DFT results

| crystal | symmetry | theory | remark | resistivity ρ at 300 K [uOhm cm] |
|---|---|---|---|---|
| TaTiZn<sub>4</sub> | Pmmm, orthorhombic | DFT (PBEsol) | - | 58.7 |
| SrCu<sub>3</sub>Zn<sub>2</sub> | P6/mmm, hexagonal | r2SCAN meta-GGA | - | 8.6 |
| VZn<sub>3</sub> | Pm-3m, cubic | r2SCAN meta-GGA | - | 12.5 |
| Hf<sub>3</sub>ZrC<sub>2</sub>N<sub>2</sub> | P4mm, tetragonal | DFT (PBEsol) | - | 12.5 |
| TiNbCo<sub>4</sub>Al<sub>2</sub> | Pmm2, orthorhombic | r2SCAN meta-GGA | - | 72.7 |
| CsCl-type MgLa | - | DFT (PBEsol) | - | 40.5 |
| SrCaZn<sub>2</sub>Si<sub>2</sub> | P-3m1, trigonal | r2SCAN meta-GGA | doubtful | 97.9 |
| HfZr<sub>5</sub>C<sub>3</sub>N<sub>3</sub> | P3m1, trigonal | r2SCAN meta-GGA | - | 34.7 |
| HfNbN2 | P63/mmc | DFT (PBEsol) | - | 46.6 |
| Ti<sub>4</sub>WRu<sub>3</sub> | I4/mmm, tetragonal | DFT (PBEsol) | - | 19.4 |
| HfRu<sub>2</sub>In | Fm-3m, cubic | r2SCAN meta-GGA | - | 29.5 |
| Sc3Os3Ge2Si | P-62m | DFT (PBEsol) | - | 109.7 |